First-principles data

monoclinic Cl$_{6}$Hg$_{3}$NpSe$_{2}$ (space group C2/m) by r2SCAN+rVV10 → μ_Np 2.86 μ_B
Ba8InSn2 (space group Immm) by r2SCAN meta-GGA → μ_In -0.04 μ_B, μ_Sn -0.05 μ_B
hexagonal MgP$_{4}$V$_{6}$ (space group P-6m2) by r2SCAN meta-GGA → μ_Mg 0.06 μ_B
KTl2UCl8 (space group P2/m) by r2SCAN+rVV10 → μ_U 1.10 μ_B
monoclinic Mn$_{2}$Na$_{3}$Se$_{6}$Th (space group C2/m) by r2SCAN meta-GGA → μ_Mn 4.26 μ_B, μ_Th 0.05 μ_B
monoclinic Cl$_{8}$K$_{2}$NpPb (space group P2/m) by r2SCAN+rVV10 → μ_Np 2.91 μ_B
Ag2CrSe2F (space group Pmmn) by r2SCAN meta-GGA → μ_Cr 2.94 μ_B
tetragonal Cu$_{2}$F$_{8}$Y (space group I422) by r2SCAN meta-GGA → μ_Cu 0.40 μ_B
cubic BaCu$_{3}$O$_{12}$Pd$_{4}$ (space group Im-3) by r2SCAN+U → μ_Cu 0.63 μ_B, μ_Pd 0.07 μ_B, μ_O 0.06 μ_B
rhombohedral Co$_{8}$CrZr$_{3}$ (space group R3m) by r2SCAN meta-GGA → μ_Cr 3.31 μ_B
rhombohedral Y$_{3}$CmZr$_{4}$O$_{14}$ (space group R-3m) by r2SCAN meta-GGA → local magnetic moment on Cm 6.42 μ_B
full-Heusler Co$_{2}$GeTi by r2SCAN meta-GGA → μ_Co 1.20 μ_B, μ_Ti -0.18 μ_B, μ_Ge 0.03 μ_B
tetragonal FeRh$_{2}$Si (space group P4/mmm) by r2SCAN meta-GGA → μ_Rh 0.30 μ_B, μ_Fe 3.34 μ_B
monoclinic CrF$_{6}$Ti (space group C2/m) by r2SCAN+U → μ_Cr 2.44 μ_B, μ_Ti 0.71 μ_B
MnNiCu2 (space group P4/mmm) by r2SCAN meta-GGA → μ_Mn 3.82 μ_B, μ_Ni 0.66 μ_B, μ_Cu 0.12 μ_B
hexagonal Bi$_{2}$FeGd$_{6}$ (space group P-62m) by r2SCAN+rVV10 → μ_Fe -2.78 μ_B, μ_Bi -0.09 μ_B